DFT results

- Cu Σ11(113) GB + V_Cu (tight site, 2× cell): PET-MAD (a learned potential) segregation energy per point defect -0.00536 eV, grain boundary energy per unit area 1.24 J/m^2, volume expansion per unit boundary area 0.535 angstrom
- a Σ3(112) grain boundary in Mo with O in hole 1: PET-MAD (a learned potential) segregation energy per point defect -2.18 eV, volume expansion per unit boundary area 0.492 angstrom
- substitutional S on Si site 1 (2 Ti and 4 Si neighbors) in the film of the amorphous Ti₀.₅₀Si₀.₅₀/Si contact (sample 6): r2SCAN (VASP, relaxed) segregation energy ΔE_seg vs. bulk -1.24 eV, change in electron barrier height (ΔΦ_B,n) -0.0776 eV, ΔV on dopant incorporation -1.45 Å^3
- O_ads on W(110) (O₂ dose 30 L, dosing temperature 200 K): kinetic Monte Carlo on the mean of r2SCAN and BEEF-vdW oxygen coverage 0.97 ML
- S-doped Mo Σ3(110) twist GB (dopant on the small-volume substitutional site): LDA (CP2K, on a learned potential's structure) specific grain boundary resistance 0.9884 fΩ m²
- Sn for Si in plane 4 (site 1, with 4 Si as neighbours) at a contact of amorphous Mo0.33Si0.67 on Si, sample 2: DFT-r2SCAN ΔV on dopant incorporation 9.37 Å^3, remaining energy difference once the dopant is removed -0.0015 eV, abs(ΔV) remaining after removal of the dopant 1.5 Å^3
- chemisorbed oxygen on Rh/Ru(0001) capped with one monolayer of Ru: BEEF-vdW (Quantum ESPRESSO) O chemisorption energy at 1/4 ML -2.92 eV, differential E_ad of O (θ from 1/4 to 1/2 ML) -2.39 eV, E_ads(O) from 1/2 to 1 ML -1.81 eV
- C for Si in plane 2 (site 3, with 1 Ti and 4 Si as neighbours) at a contact of amorphous Ti0.62Si0.38 on Si, sample 1: r2SCAN (VASP, relaxed) segregation energy ΔE_seg vs. bulk 0.329 eV, change in electron barrier height (ΔΦ_B,n) 0.119 eV, ΔV on dopant incorporation -12.0 Å^3
- Σ27(115) Cu GB with S_i in cavity 1: PET-MAD (a learned potential) segregation energy per point defect -0.161 eV, volume expansion per unit boundary area 1.12 angstrom
- In substituting for Si in plane 3 (site 4, 4 Si neighbors) at the a-Ni₀.₅₀Si₀.₅₀/Si interface, sample 3: r2SCAN (VASP, relaxed, spin orbit: False) segregation energy ΔE_seg vs. bulk -0.45 eV, change in electron barrier height (ΔΦ_B,n) 0.313 eV, ΔV on dopant incorporation 6.08 Å^3
- Σ13(320) grain boundary in Cu with C for its roomy atom and S for its tight atom, in a 2-fold cell: PET-MAD (a learned potential) segregation energy per point defect 0.476 eV, volume expansion per unit boundary area 0.909 angstrom
- O_ads on V(110) (O₂ dose 300 L, dosing temperature 700 K): kinetic Monte Carlo on PET-MAD (a learned potential) oxygen coverage 0.98 ML
- substitutional B on Si site 2 (2 Ti, 2 Ge and 2 Si neighbors) in plane 1 of the amorphous Ti₀.₃₃(Si,Ge)0.67/Si₀.₅Ge₀.₅ interface (sample 4): r2SCAN (VASP, relaxed, force limit: 0.01) segregation energy ΔE_seg vs. bulk -0.24 eV, change in electron barrier height (ΔΦ_B,n) 0.131 eV, ΔV on dopant incorporation -8.73 Å^3
- oxygen adsorbed on Rh(111) strained by +2%: RPA (VASP) O chemisorption energy at 1/4 ML -1.74 eV
- O-doped Ir Σ11(332) GB (interstitial site 1): PET-MAD (a learned potential) segregation energy per point defect -1.99 eV, grain boundary energy per unit area 0.33 J/m^2, volume expansion per unit boundary area 0.479 angstrom
- Cl-doped Rh Σ5(210) grain boundary (substitution at the loose site): r2SCAN (our DFT code, on a learned potential's structure) specific grain boundary resistance 0.6686 fΩ m²
- Ga substituting for Si in plane 3 (site 1, 4 Si neighbors) at the a-Ti₀.₅₀Si₀.₅₀/Si interface, sample 17: a tunnelling model on r2SCAN (VASP, relaxed) log10 of the specific contact resistivity in Ω·cm² -9.28
- (21-30)-plane grain boundary in elemental Ru: LDA (SIESTA, unrelaxed, basis: double-ζ polarised, transmission mesh ang: 130) specific grain boundary resistance 0.57 fΩ m²
- interfacial Si hop via Si⁰-Si³⁺-O in Si(001)/SiO₂ (model A, entry #5, 2.33 Å Si-Si bond, 131° Si-O-Si angle): PET-MAD (a learned potential) formation energy referenced to the atom in crystalline Si 3.60 eV, reaction energy ΔE for the diffusion step 1.04 eV
- O-doped Ru (20-23) GB (interstitial positions 1 and 2 plus the small-volume substitutional position): PET-MAD (a learned potential) segregation energy per point defect -1.74 eV, grain boundary energy per unit area -1.26 J/m^2, volume expansion per unit boundary area 0.846 angstrom
- Si hop at the Si(001)/SiO₂ interface (model A, ε = -1.6%, path 5 across C_(Si³⁺)–O–Si⁴⁺, θ(Si–O–Si) = 134°): HSE06 (VASP, on relaxed structures, arrangements: 3) formation energy referenced to the atom in crystalline Si 2.04 eV, reaction energy ΔE for the diffusion step 1.26 eV
- B migration along O-Si⁴⁺-O at the Si(001)/SiO₂ interface (model B, around site 4, Si-O-Si angles 125° and 131°): DFT-HSE06 formation energy referenced to the atom in crystalline Si 1.31 eV, reaction energy ΔE for the diffusion step 1.46 eV
- oxygen on Tc(0001) at -3% strain: BEEF-vdW (VASP) O chemisorption energy at 1/4 ML -3.26 eV, differential E_ad of O (θ from 1/4 to 1/2 ML) -3.03 eV, Δφ(θ = 1/4 ML) 0.37 eV, O–surface stretching frequency at 1/4 ML 521 cm-1
- Ga hopping along Si⁰-Si³⁺-O at a Si(110)/SiO2 interface, model A (entry 34: Si-Si 2.42 Å, Si-O-Si 143°) at -1.2% strain: r2SCAN (VASP, relaxed, spin orbit: False, test path: True) reaction energy ΔE for the diffusion step 0.265 eV, E_m 1.55 eV